Computed values

Task: estimate the r2SCAN0 result for Y8RuSi7O28 (space group Cm, no. 8).
Answer: volume 13.0 Å³/atom

Q: What does r2SCAN+rVV10 give for Ca2HgSe3 (space group Cc)?
A: The density is 4.36 g/cm³, the energy above competing phases is 271 meV/atom and the cohesive energy is 3.58 eV/atom.

Task: estimate the r²SCAN result for the (110) surface of CaNi7O12 (space group Im-3).
Answer: adsorption energy of O by r2SCAN 2.401 eV, adsorption energy of OOH by r2SCAN 3.45 eV and adsorption energy of O less that of OOH by r2SCAN -1.05 eV

Q: What does r2SCAN+D4 give for HfTaSe (space group P4/nmm, no. 129)?
A: The formation energy is -0.87 eV/atom.

Q: What does r²SCAN give for HfZnGe2 (space group P4/nmm, no. 129)?
A: The net magnetic moment is 0.00 μB/atom.

Task: estimate the r²SCAN result for HfNi2Al5 (space group I4/mmm, no. 139).
Answer: shear modulus 95 GPa and Young's modulus 230 GPa

Task: estimate the r²SCAN result for TiTaN (space group P4/nmm).
Answer: bulk modulus 246 GPa

Task: estimate the r²SCAN result for HgGaSbTe (space group Pmn21, no. 31).
Answer: density 6.77 g/cm³, energy above competing phases -2 meV/atom and cohesive energy 2.25 eV/atom

Q: What does HSE06 give for Cu2BeSiS4 (space group I-4)?
A: The formation energy is -0.76 eV/atom.

Q: What does r²SCAN give for Ta3GaC2 (space group P63/mmc, no. 194)?
A: The elongation of the equilibrium shape is 1.26, the flatness of the equilibrium shape is 1, the share of the equilibrium shape on its main form of face is 46 %, the mean surface energy of the equilibrium shape is 2.36 J/m², the formation energy of a 5 nm particle is -0.382 eV per atom and the sphericity of the equilibrium shape is 0.92.

Q: What does DD-r2SCANH with spin-orbit coupling give for Ga10Si2O19 (space group Pm, no. 6)?
A: The calculated band gap is 6.27 eV.

Task: estimate the r2SCAN+rVV10 result for the (021) surface of Pb6Se5 (space group C2/m).
Answer: surface energy 0.40 J/m2

Task: estimate the r²SCAN result for La2MgO4(010) surface (space group Cmce, no. 64).
Answer: surface energy 1.12 J/m2

Q: What does r²SCAN give for SrPd3Ga2 (space group P6/mmm, no. 191)?
A: The calculated band gap is 0.00 eV.

Q: What does PBEsol give for Sc5In6 (space group Immm)?
A: The bulk modulus is 65 GPa.

Task: estimate the HSE06 result for rock salt MgS.
Answer: calculated least direct gap 4.86 eV

Q: What does r2SCAN+rVV10 give for dolomite-type MgCd(CO3)2 (space group R-3)?
A: The density is 4.21 g/cm³, the energy above competing phases is -7 meV/atom and the cohesive energy is 5.46 eV/atom.

Task: estimate the HSE06 result for NaZn2GaSe4 (space group I-42m, no. 121).
Answer: calculated band gap 2.43 eV

Q: What does an optimally tuned hybrid (PBE-based) give for Y2Sc4O9 (space group P-3c1, no. 165)?
A: The tuned share of exact exchange at short range is 27.1 % and the spread of the Wannier function that it's tuned on is 1.14 Å².

Q: What does r2SCAN+rVV10 give for YB3O6 (space group C2/c, no. 15)?
A: The depth of the self-trapped hole's level is 2.23 eV and the hole self-trapping energy is 0.739 eV.

Task: estimate the r2SCAN+U result for perovskite MnVO3.
Answer: net magnetic moment 0.00 μB/atom

Q: What does r2SCAN+rVV10 give for CdSbP (space group C2, no. 5)?
A: The formation energy is -0.05 eV/atom.

Q: What does r2SCAN+rVV10 give for PrPtBi (space group F-43m, no. 216)?
A: The formation energy is -1.12 eV/atom.

Q: What does r²SCAN give for the (100) surface of Fe2Ni5Ga (space group Cmmm)?
A: The surface energy is 2.18 J/m2.

Task: estimate the r²SCAN result for CaLu2Se4 (space group Pnma).
Answer: volume 25.8 Å³/atom

Q: What does r2SCAN+rVV10 give for LiLaBi2 (space group P4/nmm, no. 129)?
A: The net magnetic moment is 0.00 μB/atom.

Task: estimate the r²SCAN result for Gd2NiPtO6(11-3) surface (space group P21/c, no. 14).
Answer: surface energy 1.57 J/m2

Q: What does r2SCAN+rVV10 give for HfTaC2 (space group R-3m)?
A: The bulk modulus is 298 GPa.

Q: What does HSE06 give for Rb2Ge2O5 (space group C2/c, no. 15)?
A: The volume is 18.8 Å³/atom.

Q: What does r²SCAN give for Na2ZnSiO4 (space group Pc)?
A: The depth of the self-trapped hole's level is 1.75 eV and the hole self-trapping energy is 0.59 eV.

Task: estimate the r²SCAN result for BaSm2O4(302) surface (space group Pnma, no. 62).
Answer: surface energy 1.03 J/m2

Q: What does r²SCAN give for CrRh2Te4 (space group C2/m, no. 12)?
A: The shear modulus is 35 GPa and the Young's modulus is 90 GPa.